DFT results

| crystal | symmetry | method | result |
|---|---|---|---|
| VCr₂O₃Cl₃ | Pmmn | DFT (PBE) | crystal density 3.10 g cm⁻³; E_hull (compound itself excluded from the hull) 40 meV/atom; cohesive energy 4.70 eV/atom |
| As4S3 | R3 | HSE06 hybrid DFT | calculated E_g^dir 2.32 eV |